DFT results

[r²SCAN] rhombohedral TaWMoN3 (R3, no. 146), +0.75% uniaxial strain along [0001]: volume per atom = 10 Å³/atom
[MS-PBEl] trigonal Rh2Cu4Al9 (P-3m1, no. 164) (remark: doubtful: it includes the strain energy of another functional's geometry): E_f = -0.5 eV atom⁻¹
[PET-MAD-S 1.6 (machine-learned potential)] PbSnSeTe (Pmm2), +1.2% biaxial strain in the (001) plane: elastic strain energy = 2.049 meV per atom, average in-plane stress (σxx + σyy)/2 (tensile > 0) = 0.857 GPa
[PBEsol+D3(BJ)] orthorhombic CIN (Pmmn, no. 59), at 1.5 GPa: effective mass of electrons = 0.79 m0
[r²SCAN+D3(BJ)] trigonal Sn3S4SeTe (P3m1, no. 156): E_f = -0.4 eV atom⁻¹
[rSCAN] Sn3Pb5O8 (I4mm) (remark: doubtful): onset energy of strong light absorption (abs. coeff. 10/μm) = 2.981 eV
[PBEsol] hexagonal ordered Fe2In0.5Ga0.5N (P-6m2, no. 187) (remark: without LO-TO splitting): highest optical phonon frequency at Γ = 521 1/cm
[B1WC] orthorhombic ordered Cs0.75Na0.25Se (Immm, no. 71): calculated minimum direct band gap = 2.083 eV